Relaxed structures from a DFT study of these cases:
- a Si dangling bond (backed by one Ge, one O and one Si) with added OH near the interface of HfO2/SiO2 on Si0.5Ge0.5(001) strained to Si
- a Si dangling bond (backed by one Ge, one O and one Si) near the interface of HfO2/SiO2 on Si0.5Ge0.5(001) strained to Si

They can include metastable forms and reference structures, such as a clean host or a free molecule. Learned potentials proposed many of the starting structures, and made any amorphous part.

A periodic cell (Ge40H4Hf33O131Si82), relaxed in r2SCAN:
290
Lattice="10.8885 0 0 0 10.8885 0 1.0953 -0.3708 38.3968" pbc="T T T"
O 2.85 2.745 0.004
O 8.308 8.118 0.055
Si 9.463 9.26 0.142
Si 4.036 3.858 0.162
Si 1.982 7.056 0.235
Si 4.054 9.421 0.235
Si 1.601 1.731 0.263
Si 7.212 6.956 0.347
Si 7.473 1.79 0.419
Si 9.114 3.597 0.427
Si 0.209 8.1 1.436
Si 2.831 0.078 1.489
Si 5.644 2.739 1.543
Ge 5.6 8.197 1.549
Si 8.47 0.03 1.567
Si 3.027 5.485 1.576
Ge 0.071 2.78 1.669
Si 8.31 5.395 1.673
Si 4.249 1.367 2.908
Si 9.764 6.777 2.931
Ge 1.542 9.507 2.887
Ge 7.014 9.585 2.947
Ge 1.549 4.187 2.972
Ge 4.316 6.819 3.045
Ge 9.747 1.307 3.105
Ge 6.931 4.077 3.064
Si 5.582 0.014 4.343
Si 2.914 2.735 4.301
Si 8.389 8.158 4.294
Si 8.357 2.723 4.419
Si 0.17 5.48 4.407
Si 2.921 8.213 4.359
Ge 5.635 5.464 4.505
Ge 0.253 10.827 4.451
Ge 6.977 1.347 5.761
Ge 1.612 1.401 5.801
Ge 4.186 4.073 5.804
Si 9.721 4.088 5.79
Ge 1.569 6.836 5.761
Ge 7.068 6.865 5.824
Si 4.272 9.543 5.776
Ge 9.674 9.49 5.793
Si 2.952 0.013 7.191
Si 8.353 0.014 7.172
Ge 5.616 2.725 7.189
Si 11.058 2.725 7.185
Si 8.396 5.442 7.197
Si 2.901 5.492 7.196
Si 5.617 8.189 7.189
Ge 11.074 8.154 7.216
Ge 4.267 1.373 8.635
Si 9.697 1.358 8.566
Ge 1.555 4.105 8.572
Ge 6.999 4.107 8.601
Si 4.275 6.81 8.581
Ge 9.699 6.798 8.65
Ge 7.022 9.535 8.585
Ge 1.569 9.555 8.602
Ge 5.68 0.02 10.037
Si 11.006 -0.018 9.964
Si 8.346 2.695 9.969
Si 2.947 2.806 9.994
Si 5.599 5.45 9.993
Si 2.949 8.172 9.973
Si 8.36 8.195 10.033
Ge 11.084 5.433 10.059
Ge 1.549 1.37 11.237
Si 4.302 4.116 11.447
Ge 9.627 4.064 11.409
Ge 6.975 6.805 11.39
Ge 1.595 6.853 11.424
Ge 4.302 9.514 11.409
Si 9.689 9.541 11.443
Ge 7.04 1.389 11.497
Si 2.927 0.086 12.644
Ge 11.05 2.639 12.707
Si 2.979 5.512 12.819
Si 8.306 5.465 12.818
Si 11.061 8.189 12.801
Si 8.342 -0.05 12.913
Si 5.627 2.747 12.876
Ge 5.671 8.171 12.909
Ge 1.555 4.075 14.015
Ge 1.62 9.609 14.039
Si 4.248 1.314 14.153
Si 9.698 6.82 14.162
Ge 9.748 1.287 14.258
Ge 6.969 4.121 14.315
Ge 4.21 6.878 14.377
Ge 7.035 9.523 14.474
Si 10.903 5.223 15.349
Si 2.644 2.512 15.37
Si 0.549 0.192 15.517
Si 8.707 2.979 15.495
Si 3.27 8.791 15.53
Si 5.058 10.44 15.515
Si 5.846 5.772 15.653
Si 8.264 7.833 15.765
O 1.571 1.402 15.919
O 9.821 4.109 15.951
O 7.059 6.78 16.076
H 0.766 5.872 16.444
O 3.105 3.303 16.715
O 8.175 2.214 16.835
H 5.298 0.034 16.906
O 11.215 10.276 16.93
O 2.505 8.686 17.007
O 5.13 5.424 17.071
O 8.957 8.065 17.245
Si 1.303 9.371 17.88
O 6.506 3.574 18.243
Si 7.883 2.729 18.341
Si 2.622 3.367 18.261
O 10.059 5.902 18.321
O 1.099 3.971 18.372
Si 5.331 4.658 18.468
Si 9.817 7.493 18.51
O 11.253 8.237 18.548
O 9.264 3.461 18.821
O 2.703 1.883 18.874
O 3.845 4.197 18.961
Si 10.54 4.484 18.965
O 1.984 10.25 19.054
O 7.472 1.508 19.291
O 5.95 5.593 19.637
Si 2.098 0.767 19.858
O 9.03 7.747 19.938
O 0.601 1.3 20.222
O 6.698 10.082 20.308
O 10.773 4.73 20.537
Si 7.563 0.557 20.58
O 9.161 0.273 20.759
Si 6.42 5.199 21.14
O 2.969 0.604 21.203
Si 10.42 1.049 21.382
O 7.868 4.543 21.392
Si 9.233 8.002 21.534
Hf 6.034 8.812 21.641
O 5.324 4.161 21.774
O 6.421 6.672 21.842
O 10.409 8.96 21.89
O 7.11 1.223 21.972
O 3.295 5.769 21.988
Hf 9.757 4.479 22.146
O 10.061 2.431 22.228
O 4.181 8.245 22.201
O 9.357 6.592 22.39
O 7.898 8.585 22.371
O 2.884 3.157 22.5
Si 3.926 4.377 22.523
O 1.585 7.703 22.474
O 11.068 0.29 22.662
Si 3.05 7.196 22.692
O 5.428 10.291 22.902
Hf 3.182 1.048 23.118
Hf 0.725 9.243 23.441
O 11.327 4.828 23.466
O 2.615 9.967 23.609
Hf 7.623 6.653 23.656
Hf 6.613 0.864 23.862
O 4.938 1.973 23.909
O 1.62 1.824 24.057
O 6.507 5.026 24.142
O 3.875 4.615 24.179
Hf 10.466 1.551 24.284
O 8.441 1.996 24.331
O 8.896 4.88 24.27
O 3.384 7.222 24.368
O 5.918 7.634 24.36
Hf 4.472 9.208 24.449
Hf 1.879 3.84 24.496
O 11.497 7.84 24.98
Hf 10.466 6.044 25.058
O 8.769 7.468 25.11
O 10.668 10.612 25.056
O 6.252 10.163 25.218
Hf 7.538 3.622 25.335
Hf 5.077 5.941 25.306
O 3.748 0.351 25.377
O 11.032 3.088 25.581
O 1.416 5.493 25.789
O 6.615 1.687 25.871
Hf 4.577 2.214 26.045
O 2.75 3.022 26.22
O 5.623 4.027 26.253
Hf 2.19 7.331 26.33
O 3.75 8.787 26.351
O 6.736 6.287 26.645
O 3.795 6.04 26.828
O 8.635 9.783 26.846
O 9.825 6.008 26.932
Hf 6.85 -0.232 27.083
Hf 8.333 7.601 27.106
Hf 10.555 10.432 27.111
O 1.488 0.788 27.169
O 8.032 3.771 27.227
O 1.314 9.132 27.189
Hf 3.053 10.487 27.225
O 9.957 1.465 27.353
Hf 0.973 2.728 27.479
O 4.725 0.901 27.673
O 6.529 8.828 27.881
Hf 6.545 4.929 28.213
O 10.008 7.959 28.341
O 1.976 6.916 28.39
O 7.3 1.147 28.514
O 10.424 3.927 28.525
O 2.277 3.804 28.637
Hf 8.911 2.508 28.698
O 4.94 3.68 28.774
Hf 3.413 5.486 28.811
O 8.058 6.186 28.87
Hf 9.99 5.869 29.074
O 5.259 6.4 29.168
O 2.805 9.732 29.186
O 10.655 10.347 29.195
Hf 0.869 8.525 29.3
Hf 5.632 1.893 29.527
O 0.959 1.882 29.665
O 7.334 3.485 29.724
Hf 5.799 8.339 29.713
O 5.444 10.498 29.979
O 3.763 1.521 30.216
O 11.102 6.952 30.436
Hf 2.391 2.985 30.519
O 9.312 1.894 30.593
O 2.935 5.131 30.696
O 7.416 8.214 30.691
Hf 3.64 10.374 30.839
Hf 10.936 0.505 30.903
O 9.571 4.679 31.062
O 4.439 8.485 31.212
O 0.956 9.377 31.208
O 5.887 2.519 31.56
Hf 7.963 3.261 31.714
O 1.981 0.875 31.918
O 1.091 3.704 31.971
Si 10.612 4.516 32.279
Si 7.745 8.418 32.26
O 3.538 3.401 32.381
O 7.105 4.943 32.394
O 9.207 7.86 32.524
Hf 11.199 7.885 32.466
O 9.917 0.106 32.593
O 2.428 7.233 32.582
O 7.496 9.969 32.624
Si 4.864 2.622 32.833
Hf 2.549 5.206 32.775
O 11.268 5.829 32.941
O 7.844 1.724 32.953
O 3.246 9.857 33.015
O 6.536 7.605 33.079
Si 8.443 0.261 33.233
O 4.293 1.14 33.207
Si 2.782 0.494 33.307
O 4.755 5.963 33.26
Hf 4.089 7.974 33.292
O 9.797 3.594 33.38
Si 6.405 5.953 33.411
O 5.461 3.351 34.166
O 11.223 8.727 34.262
O 1.951 0.794 34.621
O 2.466 5.203 34.737
O 7.212 5.844 34.826
O 8.302 0.08 34.858
Si 10.022 3.45 35.041
O 3.432 7.622 35.135
O 11.545 2.898 35.386
O 8.838 2.517 35.597
O 3.515 2.554 35.647
O 9.673 4.929 35.571
O 9.279 7.477 35.57
Si 5.139 2.82 35.691
Si 10.78 8.141 35.692
O 6.231 1.598 35.804
Si 1.988 1.964 35.754
Si 8.514 6.064 35.784
Si 2.464 6.455 35.759
Si 7.837 1.264 35.852
O 11.843 6.976 36.052
O 10.838 9.214 36.944
O 5.47 3.801 36.955
O 1.894 1.256 37.208
O 2.897 5.888 37.222
O 5.817 9.607 37.244
O 7.911 5.956 37.288
H 6.585 10.185 37.338
O 8.105 0.755 37.365
H 10.687 3.647 37.493
O 4.029 7.949 38.202

A periodic cell (Ge40H4Hf33O131Si82), relaxed in HSE06:
290
Lattice="10.8885 0 0 0 10.8885 0 1.0953 -0.3708 38.3968" pbc="T T T"
O 2.847 2.726 0.03
O 8.308 8.105 0.082
Si 4.028 3.84 0.177
Si 1.974 7.049 0.245
Si 9.459 9.246 0.156
Si 4.042 9.415 0.247
Si 1.6 1.713 0.278
Si 7.463 1.78 0.438
Si 9.098 3.582 0.449
Si 7.208 6.948 0.36
Si 0.203 8.087 1.448
Si 2.828 0.07 1.506
Si 8.463 0.016 1.575
Si 5.635 2.728 1.561
Si 3.018 5.473 1.58
Ge 5.592 8.188 1.556
Ge 0.062 2.767 1.677
Si 8.301 5.385 1.687
Si 4.243 1.357 2.922
Si 9.758 6.765 2.939
Ge 1.535 9.496 2.896
Ge 1.54 4.178 2.976
Ge 7.006 9.575 2.954
Ge 9.739 1.294 3.113
Ge 6.922 4.068 3.075
Ge 4.307 6.808 3.05
Si 2.905 2.726 4.306
Si 8.382 8.146 4.297
Si 5.575 0.003 4.351
Si 8.352 2.714 4.424
Si 0.161 5.468 4.413
Si 2.915 8.204 4.365
Ge 5.625 5.456 4.514
Ge 0.246 10.815 4.459
Ge 6.971 1.337 5.765
Ge 1.604 1.393 5.807
Ge 4.176 4.064 5.81
Si 9.714 4.078 5.795
Ge 1.562 6.825 5.764
Ge 7.061 6.857 5.83
Si 4.265 9.533 5.781
Ge 9.665 9.479 5.798
Si 2.946 0.004 7.194
Si 8.347 0.006 7.175
Ge 5.608 2.716 7.19
Si 11.049 2.716 7.188
Si 8.39 5.432 7.2
Si 2.893 5.486 7.2
Ge 11.067 8.144 7.219
Si 5.609 8.181 7.192
Si 9.69 1.349 8.567
Ge 4.26 1.365 8.639
Ge 1.546 4.097 8.573
Ge 6.991 4.098 8.602
Si 4.268 6.802 8.582
Ge 1.562 9.547 8.603
Ge 7.015 9.527 8.586
Ge 9.692 6.788 8.653
Ge 5.674 0.012 10.038
Si 10.997 -0.026 9.961
Si 8.339 2.686 9.969
Si 2.941 2.8 9.994
Si 5.59 5.443 9.99
Si 2.945 8.164 9.972
Si 8.353 8.188 10.032
Ge 11.079 5.424 10.062
Ge 1.541 1.361 11.232
Si 4.295 4.11 11.443
Ge 9.619 4.056 11.409
Ge 1.59 6.847 11.424
Ge 6.965 6.799 11.385
Ge 4.296 9.506 11.41
Si 9.682 9.534 11.439
Ge 7.033 1.382 11.499
Si 2.922 0.081 12.639
Ge 11.041 2.627 12.703
Si 2.977 5.508 12.816
Si 8.297 5.461 12.81
Si 11.051 8.182 12.796
Si 8.336 -0.061 12.909
Si 5.616 2.741 12.87
Ge 5.667 8.162 12.907
Ge 1.55 4.069 14.004
Ge 1.614 9.602 14.031
Si 4.239 1.308 14.147
Si 9.687 6.816 14.153
Ge 9.74 1.276 14.255
Ge 6.959 4.119 14.303
Ge 4.207 6.873 14.378
Ge 7.031 9.512 14.469
Si 10.89 5.215 15.332
Si 2.636 2.506 15.364
Si 0.547 0.187 15.51
Si 8.694 2.975 15.483
Si 3.267 8.79 15.52
Si 5.054 10.434 15.5
Si 5.847 5.768 15.652
Si 8.261 7.826 15.763
O 1.564 1.398 15.902
O 9.806 4.104 15.925
O 7.058 6.774 16.072
H 0.744 5.86 16.433
O 3.087 3.295 16.712
O 8.159 2.22 16.825
H 5.295 0.024 16.892
O 11.221 10.275 16.923
O 2.509 8.69 16.999
O 5.142 5.408 17.069
O 8.957 8.058 17.241
Si 1.309 9.373 17.871
Si 7.879 2.725 18.334
Si 2.609 3.367 18.256
O 6.492 3.552 18.259
O 10.068 5.909 18.325
O 1.092 3.977 18.372
Si 5.326 4.645 18.468
Si 9.822 7.498 18.506
O 11.256 8.241 18.535
O 9.252 3.473 18.799
O 2.683 1.888 18.875
O 3.836 4.194 18.948
Si 10.533 4.487 18.962
O 1.988 10.252 19.045
O 7.494 1.498 19.284
O 5.941 5.577 19.639
Si 2.088 0.764 19.852
O 9.046 7.756 19.936
O 0.588 1.277 20.222
O 6.691 10.082 20.3
O 10.751 4.712 20.534
Si 7.558 0.551 20.576
O 9.151 0.263 20.773
Si 6.404 5.194 21.144
O 2.96 0.612 21.196
Si 10.412 1.039 21.385
O 7.848 4.541 21.409
Si 9.228 7.994 21.534
Hf 6.025 8.806 21.626
O 5.305 4.166 21.781
O 6.402 6.668 21.839
O 10.392 8.948 21.925
O 7.097 1.217 21.963
O 3.281 5.775 22.001
Hf 9.741 4.473 22.148
O 10.056 2.421 22.228
O 4.18 8.244 22.206
O 9.342 6.581 22.381
O 7.885 8.566 22.356
O 2.874 3.167 22.512
Si 3.912 4.385 22.533
O 1.587 7.716 22.479
O 11.061 0.285 22.665
Si 3.047 7.205 22.7
O 5.445 10.27 22.906
Hf 3.162 1.053 23.11
O 11.302 4.819 23.475
Hf 0.724 9.246 23.452
O 2.62 9.973 23.608
Hf 7.609 6.65 23.652
Hf 6.606 0.862 23.854
O 4.919 1.952 23.903
O 1.606 1.833 24.049
O 3.866 4.619 24.185
O 6.499 5.027 24.156
Hf 10.46 1.556 24.281
O 8.431 1.999 24.331
O 8.882 4.881 24.27
O 3.379 7.229 24.372
O 5.911 7.626 24.372
Hf 1.867 3.844 24.505
Hf 4.472 9.209 24.453
O 11.489 7.842 24.985
Hf 10.452 6.046 25.058
O 8.758 7.455 25.109
O 10.665 10.624 25.063
O 6.245 10.171 25.224
Hf 7.526 3.624 25.343
Hf 5.072 5.936 25.319
O 3.737 0.348 25.392
O 11.03 3.08 25.587
O 1.403 5.499 25.782
O 6.601 1.693 25.856
Hf 4.565 2.205 26.036
O 2.74 3.019 26.219
O 5.612 4.024 26.261
Hf 2.183 7.332 26.336
O 3.736 8.79 26.352
O 6.727 6.283 26.658
O 3.782 6.044 26.835
O 8.636 9.78 26.849
O 9.815 6.01 26.934
Hf 6.852 -0.232 27.085
Hf 8.33 7.595 27.11
Hf 10.556 10.44 27.116
O 1.485 0.786 27.184
O 8.014 3.768 27.238
O 1.309 9.134 27.199
Hf 3.047 10.484 27.238
O 9.958 1.469 27.371
Hf 0.966 2.724 27.488
O 4.721 0.91 27.673
O 6.535 8.835 27.892
Hf 6.54 4.932 28.226
O 10.004 7.947 28.347
O 1.969 6.914 28.392
O 7.29 1.153 28.51
O 10.415 3.927 28.53
O 2.272 3.799 28.644
Hf 8.902 2.511 28.707
O 4.939 3.692 28.797
Hf 3.407 5.484 28.817
O 8.055 6.186 28.874
Hf 9.987 5.872 29.075
O 5.247 6.41 29.173
O 2.802 9.728 29.199
O 10.653 10.34 29.196
Hf 0.862 8.523 29.304
Hf 5.626 1.893 29.532
O 0.954 1.882 29.682
O 7.329 3.479 29.737
Hf 5.8 8.346 29.722
O 5.436 10.498 29.975
O 3.762 1.521 30.224
O 11.095 6.95 30.439
Hf 2.389 2.986 30.527
O 9.298 1.882 30.594
O 2.922 5.123 30.699
O 7.411 8.226 30.706
Hf 3.64 10.377 30.849
Hf 10.927 0.498 30.906
O 9.575 4.656 31.09
O 4.448 8.497 31.227
O 0.937 9.37 31.211
O 5.89 2.505 31.574
Hf 7.961 3.254 31.725
O 1.979 0.86 31.925
O 1.101 3.699 31.989
Si 10.621 4.503 32.3
Si 7.75 8.42 32.27
O 3.547 3.406 32.378
O 7.106 4.933 32.417
O 9.21 7.861 32.526
Hf 11.198 7.877 32.473
O 9.918 0.108 32.599
O 2.436 7.231 32.589
O 7.504 9.966 32.647
Si 4.861 2.616 32.839
Hf 2.555 5.206 32.781
O 11.278 5.823 32.94
O 7.856 1.722 32.965
O 3.249 9.857 33.022
O 6.548 7.602 33.089
Si 8.451 0.26 33.247
O 4.281 1.139 33.209
Si 2.776 0.489 33.315
O 4.768 5.971 33.274
Hf 4.094 7.973 33.301
O 9.823 3.587 33.412
Si 6.416 5.953 33.425
O 5.447 3.336 34.179
O 11.214 8.712 34.273
O 1.948 0.792 34.627
O 2.472 5.212 34.742
O 7.221 5.846 34.838
O 8.312 0.081 34.871
Si 10.035 3.44 35.07
O 3.439 7.625 35.143
O 11.554 2.888 35.425
O 8.853 2.505 35.618
O 9.671 4.915 35.599
O 9.288 7.461 35.59
O 3.518 2.53 35.667
Si 5.139 2.802 35.703
Si 10.784 8.131 35.705
O 6.243 1.593 35.805
Si 1.992 1.945 35.773
Si 8.518 6.055 35.803
Si 2.474 6.459 35.764
Si 7.845 1.26 35.866
O 11.856 6.978 36.062
O 5.465 3.774 36.973
O 10.836 9.197 36.962
O 1.906 1.227 37.22
O 2.902 5.893 37.227
O 7.91 5.952 37.302
O 5.795 9.602 37.256
H 6.564 10.176 37.343
O 8.095 0.756 37.382
H 10.66 3.629 37.513
O 4.011 7.951 38.231
